First-principles data

BEEF-vdW run on RuGe [P6/mmm], in the unit cell of FeGe finished: electronic density of states near the Fermi level (within about 0.2 eV) = 1.129 states/eV per atom, spin polarisation in the vicinity of the Fermi level = -12.09 %, maximum site-projected spin moment = 0.351 μB
DFT (LDA) run on ordered WSe0.25Te1.75 [Pm], under uniaxial strain of +2.4% in the [100] direction finished: hole effective mass (harmonic mean over directions) = 1.280 m_e
DFT (r2SCAN) run on HfCoSi [Pnma], +2% isotropic strain within the (010) plane finished: a = 6.488 Å, unit-cell parameter b = 3.746 Å, unit-cell parameter c = 7.157 Å, calculated density = 10.14 g/cm³, mean nearest-neighbour (NN) spacing = 2.441 Å, minimum first-shell distance around Co = 2.309 Å
DFT (r2SCAN) run on Cs2GeCl5Br [I4mm], +3% uniaxial strain along [001], other dimensions held finished: electron band mass = 0.66 m_e